DFT results

Q: What does PBEsol on HSE06 geometries give for the scandium–sulfur complex (ScHf–SO) in m-HfO₂ (charge 0, spin 1/2, on the O site with 3 Hf at a mean 2.08 Å, about C1 symmetry, nucleus: Hf with 6 O at 2.04 to 2.21 Å and 1 S at 2.85 Å, 2.85 Å from the atom with the most spin) (remark: this charge is never the stable one)?
A: The Voronoi spin population of the atom is 0.027 electrons.

Q: What does r2SCAN on HSE06 geometries give for the gallium–fluorine complex (GaSi–FC) in 4H-SiC (4H polytype, charge +1, spin 1/2, on the hexagonal site of Si and the quasi-cubic site of C, about C1 symmetry, nucleus: Si with 4 C at 1.87 to 1.90 Å, 2.92 Å from the atom with the most spin) (remark: this charge is never the stable one)?
A: The Voronoi spin population of the atom is 0.022 electrons.